Q: What does HSE06-D3(BJ)//r²SCAN+rVV10 give for the reaction SiCl2(g) + Cl* → SiCl3* (insertion in a surface bond) at a surface Si atom on Si(111):Cl (lateral cell area of 1.15 nm²) (remark: not checked against measurements)?
A: The activation energy from the adsorbed state is 0.87 eV, the ETS relative to separated reactants is 0.51 eV, the reverse reaction barrier is 1.51 eV and the overall reaction barrier, maximum energy rise from any state to a subsequent state is 0.87 eV.

Q: What does ωB97M-V//r²SCAN+rVV10 with a CCSD(T) cluster correction give for the reaction O-SiMe3* + SiCl4 → O-SiCl3* + SiMe3Cl (inhibitor's displacement; following O-H* + SiMe3(NMe2) → O-SiMe3* + HNMe2; the grafted Si is bonded to one O of the surface) on hydroxylated α-cristobalite SiO2(101) with 4.9 single silanols per nm² (lateral cell area of 1.63 nm²) (remark: not checked against measurements)?
A: The activation energy from the adsorbed state is 2.96 eV, the ETS relative to separated reactants is 2.47 eV, the activation energy of the reverse reaction starting from the adsorbed products is 3.12 eV and the overall reaction barrier, maximum energy rise from any state to a subsequent state, including product desorption is 2.96 eV.